Computed values

Q: What does optB88-vdW//rev-vdW-DF2 give for an adlayer of atomic C on Si-terminated tetragonal MoSi2(112) (1.24 nm² cell) (remark: not checked against measurements; the surface itself rearranges; at best metastable in rev-vdW-DF2)?
A: The average formation energy per adsorbate at a coverage of 8.1 nm⁻², relative to gas-phase CH4 and H2 is 2.31 eV.